Computed values

SrK4Si3O9 in #40 / r²SCAN / valence-band separation Ev1 − Ev2: 0.00 eV
CsCu2IBrCl in P21/m / r2SCAN+rVV10 / valence-band separation Ev1 − Ev2: 0.15 eV
CdReO4I in C2/m / r²SCAN / valence-band separation Ev1 − Ev2: 0.42 eV
SnTlCsSe3 in #12 / r2SCAN+rVV10 / valence-band separation Ev1 − Ev2: 0.10 eV
sodium aluminum fluoride (Na3AlF6) in #14 / r²SCAN / valence-band separation Ev1 − Ev2: 0.00 eV
C4H8B8N2 in #15 / r2SCAN+rVV10 / valence-band separation Ev1 − Ev2: 0.00 eV
Al5CuTe8 in #5 / r2SCAN+rVV10 / valence-band separation Ev1 − Ev2: 0.03 eV
C4H15N5O5S in #2 / r2SCAN+rVV10 / valence-band separation Ev1 − Ev2: 0.00 eV
Ca3Na2Si6O16 in #2 / r²SCAN / valence-band separation Ev1 − Ev2: 0.02 eV
NaOH·4H2O in #19 / r2SCAN+rVV10 / valence-band separation Ev1 − Ev2: 0.00 eV
LaCa3P2N in #71 / r²SCAN / valence-band separation Ev1 − Ev2: 0.38 eV
C10H12O4N2 in #2 / r2SCAN+rVV10 / valence-band separation Ev1 − Ev2: 0.40 eV
PdKPSe4 in #140 / r2SCAN+rVV10 / valence-band separation Ev1 − Ev2: 0.32 eV
C22H22N4 in #2 / r2SCAN+rVV10 / valence-band separation Ev1 − Ev2: 0.00 eV
PbSr2Cl6 in #136 / r2SCAN+rVV10 / valence-band separation Ev1 − Ev2: 0.00 eV
CuYRbCl5 in #15 / r2SCAN+rVV10 / valence-band separation Ev1 − Ev2: 0.00 eV
SrZnCr2O8 in R-3 / r²SCAN / valence-band separation Ev1 − Ev2: 0.01 eV
Rb4K2Be2O5 in C2/m / r²SCAN / valence-band separation Ev1 − Ev2: 0.02 eV
rhombohedral silver fulminate (AgCNO) / r²SCAN / valence-band separation Ev1 − Ev2: 0.00 eV
CuYCsBr5 in #15 / r2SCAN+rVV10 / valence-band separation Ev1 − Ev2: 0.00 eV
HfAgRbSeS2 in #11 / r2SCAN+rVV10 / valence-band separation Ev1 − Ev2: 0.32 eV
C8H10BaN2O7 in #15 / r2SCAN+rVV10 / valence-band separation Ev1 − Ev2: 0.00 eV
C8H14O2N2 in P-1 / r2SCAN+rVV10 / valence-band separation Ev1 − Ev2: 0.29 eV
C14H8I2N4 in #14 / r2SCAN+rVV10 / valence-band separation Ev1 − Ev2: 0.00 eV
CuC4ONH7Cl in C2/m / r2SCAN+rVV10 / valence-band separation Ev1 − Ev2: 0.20 eV
InCsP in #12 / r2SCAN+rVV10 / valence-band separation Ev1 − Ev2: 0.64 eV
Al8ScLa7O24 in #221 / r²SCAN / valence-band separation Ev1 − Ev2: 0.00 eV
ZrHTeI in #160 / r2SCAN+rVV10 / valence-band separation Ev1 − Ev2: 0.33 eV
SrTiAs2O8 in #147 / r²SCAN / valence-band separation Ev1 − Ev2: 0.36 eV
C4H3KN2O4 in #15 / r2SCAN+rVV10 / valence-band separation Ev1 − Ev2: 0.00 eV
CdBa2S2F2 in #115 / r²SCAN / valence-band separation Ev1 − Ev2: 0.00 eV
C12H18S6 in #148 / r2SCAN+rVV10 / valence-band separation Ev1 − Ev2: 0.00 eV